First-principles data

With r2SCAN+rVV10, we obtain for ScSnTe₃ (P2₁/m) an average atomic basin volume of scandium from Bader analysis of 11.9 Å3, an average atomic basin volume of tin from Bader analysis of 23.5 Å3 and an average atomic basin volume of tellurium from Bader analysis of 41.0 Å3. Calculations on MgAt₂O₆ (P2₁) with r2SCAN yield an average atomic basin volume of magnesium from Bader analysis of 4.7 Å3, an average atomic basin volume of astatine from Bader analysis of 16.1 Å3 and an average atomic basin volume of oxygen from Bader analysis of 15.0 Å3.